{"compound": "Pt5Zn4Al", "space_group": "P4/mmm", "method": "DFT-r2SCAN", "permittivity at 633 nm (ε1)": -5.7, "permittivity at 633 nm (ε2)": 13}